- intermediate, Si-Ge cleavage in SiH(GeH3)2-GeH3 by H2O with H3PO4 assistance (aq), cluster model of SiGe, 3 further explicit waters, etchant at 1 mol/L, direct path with no adduct; at this point: with the bond broken and a new group on the center: ωB97M-V/SMD//B3LYP-D4 intrinsic atomic orbital partial charge on the central silicon atom 0.74 e, IAO charge on the leaving Ge -0.27 e, Wiberg index of the Si–O bond just formed 0.72
- bare Ru(0001) surface, band of the C-H stretch of CH3 bonded to N (the 7th highest in wavenumber of 7 such; one mode per cell) at the reacting site after the step Ta(NMe2)5 → Ta(NMe2)4* + NMe2*, cell area 1.0 nm²: PBEsol (remark: not checked against measurements; another conformer than in r2SCAN+rVV10; the product may have lower forms) infrared intensity I⊥ (per cell, field perpendicular to the surface plane) 0.4 km/mol
- β-phase Si3N4(0001) at coverages of 6.0 NH2 nm⁻² and 6.0 NH nm⁻², reaction Al-N-H* + TiCl4 → Al-N-TiCl3* + HCl (next cycle's ligand exchange; following N-H* + AlMe3 → N-AlMe2* + CH4 and then N-AlMe2* + NH3 → N-AlMe(NH2)* + CH4 and then N-AlMe(NH2)* + NH3 → N-Al(NH2)2* + CH4; the grafted Al is bonded to one N and two NH2 of the surface), 1.50 nm² supercell: transition-state theory on RPBE//r2SCAN+rVV10 (remark: r2SCAN+rVV10 missed its lab check on barriers) log10 of the rate constant (s⁻¹) for reaction from the adsorbed state at 100 °C -6.8, log10 of the rate constant (s⁻¹) for reaction from the adsorbed state at 200 °C -2.6, log10 of the rate constant (s⁻¹) for reaction from the adsorbed state at 300 °C 0.0, log10 of the rate constant (s⁻¹) for reaction from the adsorbed state at 400 °C 1.9
- β-gallium sesquioxide, substitutional S impurity at the O site paired with a Ga-site vacancy, Ga site with 4 O neighbours at a mean 1.84 Å and O site with 3 Ga neighbours at a mean 1.91 Å, magnetic moment 0 μ_B at q = -1 and 1 μ_B at q = -2, metastable configuration at q = -1: DD-r2SCAN (remark: the same atoms are lower as another defect; a lower electronic state was found; one charge is never the lowest (negative U); one vibration describes it poorly; from an extrapolated curve; such values missed their lab check) mean number of phonons emitted (Huang–Rhys factor) on relaxing in charge state -2 from the charge -1 geometry 85
- bare Nb(110) surface, reaction WF6 → WF5* + F* (dissociative adsorption), 1.23 nm² surface cell: r2SCAN+rVV10 (remark: not checked against measurements) reaction energy at the most stable site found, from separated reactants to product -4.97 eV
- Al3V (space group I4/mmm), antisite disorder, D022 structure, long-range order parameter 0.75, where 1 is ordered and 0 random, begun with parallel moments, atoms at rest, averaged over directions, two spin channels in parallel: LDA + Kubo-Greenwood on PBEsol geometries (remark: not checked against measurements; spin mixing could raise it; unreliable and perhaps mostly an artifact, as the method gives even the perfect crystal a sizable resistivity; the host has few or slow carriers, so it may be off severalfold) residual electrical resistivity 250 μΩ cm
- clean Ge(100)-p(2×2) with buckled dimers, C atom (bonded to 3 H and C) of intact adsorbed Pt(MeCp)Me3, 0.78 nm⁻² coverage: HSE06 ΔSCF on r2SCAN+rVV10 geometries (remark: not checked against measurements; partly dissociated, with a bond stretched by over 18%; at best metastable, as a reacted form is lower) core-level C 1s binding-energy shift (relative to C bonded to 3 H and C in gaseous Pt(MeCp)Me3) -1.01 eV
- transfer of a N(CH3)2 ligand from adsorbed Al(N(CH3)2)2(Cp) to the Al-terminated NiAl(100) surface, leaving Al(N(CH3)2)(Cp)*: rev-vdW-DF2 (remark: this method missed its lab check) transition-state energy referenced to the vapour-phase reactant -3.48 eV
- wurtzite-type GaN with magnesium substituted on 8.33% and zirconium on 8.33% of the cation sites, (0001) layer, -2% biaxial strain, one quasi-random Ga40Mg4Zr4N48 structure, lowest polarization-inversion path found with no constraint on the path, 48 formula units: r2SCAN+rVV10 (remark: not checked against measurements) ferroelectric switching barrier 111.8 meV per formula unit
- α-cristobalite SiO2(101) with 4.9 single silanols per nm², reaction Si-O-H* + Sn(NMe2)4 → Si-O-Sn(NMe2)3* + HNMe2 (next cycle's ligand exchange; following O-H* + SiCl4 → O-SiCl3* + HCl and then O-SiCl3* + H2O → O-SiCl2(OH)* + HCl and then O-SiCl2(OH)* + H2O → O-SiCl(OH)2* + HCl and then O-SiCl(OH)2* + H2O → O-Si(OH)3* + HCl; the grafted Si is bonded to one O of the surface), 1.63 nm² cell: transition-state theory on RPBE//r2SCAN+rVV10 (remark: r2SCAN+rVV10 missed its lab check on barriers) log10 of the rate constant (s⁻¹) for reaction from the adsorbed state at 100 °C 5.7
- 2H-tungsten(IV) selenide, substitutional P impurity at the Se site paired with a substitutional Re impurity at the W site, 2H polytype, experimental lattice constants, charge state 0: r2SCAN mean QTAIM charge q(W) of 2 atoms 2.6 Å from the centre of the defect 1.07 e, mean QTAIM charge q(Se) of 3 atoms 2.6 Å from the centre of the defect -0.45 e, average Bader charge of 2 Se atoms 3.5 Å from the defect center (lower-valued of 2 types at that distance) -0.54 e, average Bader charge of 2 Se atoms 3.5 Å from the defect center (higher-valued of 2 types at that distance) -0.47 e, mean QTAIM charge q(W) of 2 atoms 3.5 Å from the centre of the defect 1.11 e, mean QTAIM charge q(Se) of 2 atoms 4.2 Å from the centre of the defect -0.54 e
- clean Ir(100) surface after uptake of 3.4 N atoms/nm², reaction NH3(g) → N(surface) + 3/2 H2(g), 1.18 nm² surface cell: RPBE//r2SCAN+rVV10 (remark: r2SCAN+rVV10 missed its lab check; a rebuilt layer, which a real surface needn't reach) average reaction energy from zero to this coverage 0.90 eV
- dissociation of adsorbed CH3CH(CH3)OH into adsorbed CH3C(CH3)OH and H on Mo(110) with 1.7 preadsorbed ethylbenzene molecules per nm², 1.75 nm² cell, PhEt: ethylbenzene: harmonic transition-state theory on RPBE//rev-vdW-DF2 (remark: the search may have missed a lower arrangement of the layer; any barrier to entering the layer is left out; may be too fast, as any rise to the separated fragments isn't counted) log10 γ (reaction probability per gas-phase collision with the surface, no blocking by the layer, 300 °C) -16.6
- diamond cubic Si (space group Fd-3m), Bi on Si's site next to interstitial Si, net spin 1 μB at charge +2 and 0 μB at charge +1, in a metastable form at charge +2: HISS (remark: one charge is never the lowest (negative U); the pair isn't bound at some charges; one vibration describes it poorly; such values missed their lab check) mean number of phonons emitted (Huang–Rhys factor) on relaxing in charge state +2 from the charge +1 geometry 23, effective phonon energy ħΩ in charge state +2, along the +2/+1 configuration coordinate 13 meV, mean number of phonons emitted (Huang–Rhys factor) on relaxing in charge state +1 from the charge +2 geometry 23, effective phonon energy ħΩ in charge state +1, along the +2/+1 configuration coordinate 18 meV, luminescence band width at 0 K for capture of an electron by the defect with charge +2 0.17 eV
- diffusion of the interstitial H along the Σ11 (113)[1-10] symmetric tilt grain boundary in fluorite NiSi2: RPBE (remark: not checked against measurements) migration barrier Em, [1-10] direction 0.51 eV, migration barrier Em, [33-2] direction 0.86 eV, migration barrier along the easiest direction, referenced to bulk 0.34 eV, migration barrier in the easiest direction minus the bulk's, plus the segregation energy -0.77 eV
- gaseous GaMe3(NHMe2), name: (dimethylamine)trimethylgallium: G0W0@ωB97X-D3(BJ)//ωB97X-D3(BJ) (remark: not checked against measurements) IE of occupied level 8, numbered from the top with degenerate levels merged 16.8 eV, IE of occupied level 9, numbered from the top with degenerate levels merged 17.8 eV, IE of occupied level 10, numbered from the top with degenerate levels merged 20.9 eV, IE of occupied level 11, numbered from the top with degenerate levels merged 21.4 eV, IE of occupied level 12, numbered from the top with degenerate levels merged 21.9 eV, IE of occupied level 13, numbered from the top with degenerate levels merged 23.9 eV
- amorphous oxide of Ga and Zn in the atomic ratio 1:1, H atom (neighbours Ga at 1.60 Å (which has 3 O), Zn at 1.75 Å (3 O); nearest O at 2.67 and 2.68 Å) at interstitial H (charge -1; as H on metal; nearest metals Ga at 1.6 Å, Zn at 1.7 Å, Zn at 2.7 Å, Ga at 2.7 Å and Ga at 3.2 Å): r2SCAN (remark: such values missed their lab check, which had only other elements; a learned potential made the glass; usually not the lowest form at this charge; includes a lasting rearrangement of the glass) ²H quadrupole coupling constant C_Q 0.093 MHz, quadrupole asymmetry parameter η 0.12
- AlOs (space group Pm-3m), freestanding (100) thin film (t = 1.05 nm), 7-layer slab, Al-terminated on both sides: RPBE on rescaled r2SCAN geometries (remark: not checked against measurements) E − E_bulk per atom (0 K, μ of excess atoms set to that of metallic Al) 0.141 eV atom⁻¹, excess energy normalised by nominal surface area (T = 0 K, extra atoms referred to aluminum metal) 0.86 J/m2
- reaction Al(CH3)2Cl* → Al(CH3)Cl* + CH3* on Al-terminated RuAl(100) precovered with 3.1 (Cp) per nm², surface cell area 1.61 nm²: rev-vdW-DF2 (remark: this method missed its lab check on clean surfaces' barriers; the saddle has no imaginary mode on a rigid slab; any barrier to entering the layer is left out) transition-state energy referenced to the vapour-phase reactant 0.37 eV
- amorphous 1:2:1 indium-gallium-zinc oxide, O atom (bonded to 1 In and 2 Ga at 1.85 to 2.22 Å), pristine structure from quench run 7: HSE06 on r2SCAN geometries (remark: such values missed their lab check; a learned potential made the glass) NQCC C_Q for ¹⁷O 5.78 MHz
- near-interface Ga dangling bond with three N back-bonds at SiO2 on both polar faces of Al0.25Ga0.75N, 0.6 Å into the Al0.25Ga0.75N from interface 1, the metal face, (0001), of Al0.25Ga0.75N against SiO2, total charge 0, reaction: Ga• + H2O → Ga-OH + H: LC-ωPBE (remark: one path at one site in one model; the released atom ends up bonded, not free; the end is hardly a minimum; the products have a lower arrangement; not checked against measurements) reverse barrier 0.00 eV, energy change of the reaction (products minus reactants) 1.91 eV
- copper (space group Fm-3m), Re randomly substituted for Cu, defect-to-lattice-site ratio 2.9:100, frozen ions, orientationally averaged: PBEsol + Kubo-Greenwood residual electrical resistivity 37.6 μΩ cm, concentration-normalised residual resistivity of the defects 13 μΩ cm per % of sites
- Cl on Co sites at the coincidence-matched Ru(0001)/B20 CoSi(001) interface, A = 0.96 nm² per solute, coincidence lattice of 5:15 surface meshes, azimuthal rotation 11.6°, Ru strained by 2.5% and -1.4%: r2SCAN (remark: not checked against measurements; an idealized interface, with no sites tried inside the Ru; r2SCAN probably overstates its magnetism; may not be fully relaxed; the host has moments that may be an artifact; the interface was relaxed in a higher electronic state) ΔE_seg for the lowest-energy segregation site, bulk CoSi substitutional reference (negative = attractive) -3.00 eV
- F at the Σ3(111)[1-10] symmetric tilt CTB of fcc Al, sitting substitutionally on Al positions, solute excess counted as 7.24 solute atoms per nm²: PBEsol + Landauer transport (remark: the same calculation in r2SCAN missed its lab check on pure metals' clean boundaries; the solute hardly binds there; the solute's site lies off the boundary plane; the solute changed the boundary's structure; may not be converged) RA_doped − RA_clean 0.769 fΩ m², RA product 0.901 fΩ m², mean electron reflection probability 57.0 %, areal Landauer conductance 0.6325 ×10¹⁵ S/m²
- amorphous In-Ga oxide (In:Ga = 2:1), O atom (bonded to 3 Ga; 2.76 Å from the defect) at an O vacancy holding one H (charge +1; as H on metal; the missing O was bonded to 2 In and 2 Ga; nearest metals Ga at 1.8 Å, Ga at 2.6 Å, In at 2.7 Å, Ga at 3.5 Å and Ga at 3.5 Å): HSE06 on r2SCAN geometries (remark: such values missed their lab check; a learned potential made the glass; includes a lasting rearrangement of the glass) NQCC C_Q for ¹⁷O 5.00 MHz
- Al2O3 on GaN(0001), Ga atom (bonded to 1 O at 1.93 Å and 3 N at 1.93 to 1.95 Å; bonded to the added O; 1.6 Å into the GaN from the interface at the N face (000-1) of GaN) at an N dangling bond (backed by three Ga) with O in place of the N (charge 0; 1.2 Å into the GaN from the interface at the N face (000-1) of GaN) in a stack: PBEsol ΔSCF on HSE06 geometries (remark: atoms' shifts narrowly missed their lab check; one small model of the interface; the glass has partly ordered) Ga 2p XPS chemical shift relative to the average binding energy inside defect-free GaN 0.42 eV, initial-state Ga 2p CLS vs. the mean line of the defect-free GaN interior 0.22 eV, Ga 2p core-level shift due to final-state screening, measured from the interior average of the GaN with the defect absent 0.20 eV
- B-diniobium pentoxide, substitutional La impurity at the Nb site: HSE06 (remark: a further charge may be stable) q_max (stable charge states) 2 e, lowest stable charge state q -2 e
- C (space group Fd-3m), Ba on C's site, charge -2, no free-carrier scattering, 1e20 defects/cm³: r2SCAN + T-matrix and Boltzmann transport (remark: this method missed its lab check on dopants that give free carriers) κL at 200 K 481 W/m-K, κL at 400 K 352 W/m-K, κL at 600 K 323 W/m-K
- reaction Ti(N(CH3)2)2Cl2* → Ti(N(CH3)2)2Cl* + Cl* on Al-terminated γ-TiAl(110) precovered with 5.8 C2H5 per nm², surface cell area 1.37 nm²: harmonic transition-state theory on optB88-vdW//rev-vdW-DF2 (remark: the same calculation in rev-vdW-DF2 missed its lab check on clean surfaces' barriers; the surface itself rearranges; the barrier may be too high, as the path starts above the reactants' lowest state; the program warned about an electronic state; the layer rearranges into a higher form than its reference, and a lower one may exist; may include a further rebuilding of the surface; may be too fast, as any rise to the separated fragments isn't counted) 200 °C forward rate constant, log10(k/s⁻¹) -2.5, 300 °C forward rate constant, log10(k/s⁻¹) -0.1, 400 °C forward rate constant, log10(k/s⁻¹) 1.5
- gas-phase reaction MoO2(acac)2 + SiH3NHSiH3 → MoO(N(SiH3)2)(acac)2(OH), second reactant: a molecular model of an imide bridge; surface modeled: silicon nitride; acac: acetylacetonate: transition-state theory with Eckart tunneling on PW6B95-D3(BJ)//ωB97X-D3(BJ) (remark: not checked against measurements; part of the path wasn't followed, so the barrier may be higher) log10 k_HPL at 100 °C (k in cm³/molecule/s) -32.9, log10 k_HPL at 200 °C (k in cm³/molecule/s) -29.6, log10 k_HPL at 300 °C (k in cm³/molecule/s) -27.3, log10 k_HPL at 400 °C (k in cm³/molecule/s) -25.7
- amorphous oxide of In and Ga in the atomic ratio 1:1, In atom (neighbours O at 2.06, 2.10 and 2.10 Å; H at 1.68 Å; nearest metal Ga at 3.39 Å; 1.68 Å from the defect) at interstitial H (charge -1; as H on metal; nearest metals In at 1.7 Å, Ga at 2.7 Å, In at 2.8 Å, Ga at 2.8 Å and Ga at 3.4 Å): r2SCAN (remark: such values missed their lab check, which had only other elements; a learned potential made the glass; usually not the lowest form at this charge) ¹¹⁵In NQCC (C_Q) -448 MHz, quadrupole asymmetry parameter η 0.18
- the aqueous conversion of [Fe(C2HO4)(H2O)4]⁺ (octahedral, quintet, ligand bound by 2 carboxyl O, protonated at carboxyl O) to [Fe(C2HO4)(H2O)5]⁺ (octahedral, quintet, ligand bound by 1 carboxyl O, protonated at carboxyl O), balanced by liquid water; ligand, in any protonation state: oxalate: PBE0-D3(BJ)/SMD//B3LYP-D4 with no outer waters (remark: not checked against measurements) change in standard Gibbs free energy at 25 °C 14.5 kJ/mol